Computed values

Q: What does PBEsol+DMFT give for Ta$_{3}$Ru$_{4}$Cu in Pmmm?
A: The largest lasting moment of a d shell in the paramagnet is 0.071 μB and the largest instantaneous moment of a d shell is 1.497 μB.

Q: What does r2SCAN give for a neutral Ag vacancy in La$_{2}$ScAg in P4mm (32 atoms/cell)?
A: The mean outward shift of the defect site's first shell of neighbours is -0.063 Å and the largest shift of a host atom is 0.131 Å.

Task: estimate the r2SCAN result for the (1 1 0) RuIr$_{4}$ surface in I4/m (12.8 Å slab).
Answer: work function 5.0 eV

Task: estimate the HSEsol result for the (1 1 0) WFe$_{2}$Al surface in P4/mmm (16.1 Å slab).
Answer: work function 5.0 eV

Q: What does r2SCAN+rVV10 give for the (1 1 0) Pd$_{4}$Cu$_{5}$ surface in I4/mmm (17.0 Å slab)?
A: The work function is 4.9 eV.

Task: estimate the r2SCAN result for a neutral Si vacancy in YIrSi in Pnma (24 atoms/cell).
Answer: mean outward shift of the defect site's first shell of neighbours 0.220 Å and largest shift of a host atom 0.255 Å

Task: estimate the r2SCAN+D3(BJ) result for the (1 1 0) CaBi surface in P4/mmm (13.1 Å slab).
Answer: density of states within about 0.2 eV of the Fermi level 0.430 states/eV per atom

Task: estimate the HSE06 result for a (110)-oriented slab of MoP (roughly 8 Å in thickness, outermost P sites occupied by As).
Answer: density of states within about 0.2 eV of the Fermi level 0.554 states/eV per atom

Q: What does GLLB-SC give for CaSe in P6$_{3}$/mmc?
A: The computed band gap is 3.6 eV.
When CaSe (phase not stated) is measured, the band gap is 3.85 eV (2 K, indirect, X-Γ).

Task: estimate the HSE06 result for the (11$\bar{2}$0) Ba$_{2}$H$_{3}$I surface in P$\bar{3}$m1 (6.7 Å slab).
Answer: distance between the film's outermost nuclei 4.825 Å and shortest distance between two atoms 2.426 Å

Q: What does HSE06 give for Pd substituting for Cu in AgCuNiSn in Ama2 (1 in 8)?
A: The density of states within about 0.4 eV of the Fermi level is 0.311 states/eV per atom.

Task: estimate the PBEsol result for HfNb$_{2}$Si$_{2}$C$_{5}$ in Cm.
Answer: lattice constant a 5.663 Å, lattice constant b 3.270 Å and lattice constant c 13.99 Å

Q: What does PBEsol+DMFT give for a (110) film of MnNi2Al3 (about 8 Å thick)?
A: The largest lasting moment of a d shell in the paramagnet is 2.944 μB and the largest instantaneous moment of a d shell is 3.217 μB.

Q: What does PBEsol give for BaZnIn$_{4}$ in Cmcm?
A: The shear modulus (Hill average) is 18.81 GPa, the Young's modulus (Hill average) is 49.28 GPa, the Poisson's ratio (Hill average) is 0.310, the longitudinal speed of sound in a polycrystal is 3.114 km/s, the transverse speed of sound in a polycrystal is 1.635 km/s and the elastic Debye temperature is 183.7 K.

Task: estimate the PBEsol result for a neutral Ge-on-C antisite (site 1 of 4) in Ge7SiC4 in P3m1 (36-atom cell, from the pure elements).
Answer: formation energy -0.6 eV

Task: estimate the HSE06+BSE result for a nanosheet of Ag$_{2}$WSe$_{4}$ in I$\bar{4}$2m (layer count 1).
Answer: binding energy of the lowest direct exciton 1.206 eV and energy of the lowest bright exciton 1.659 eV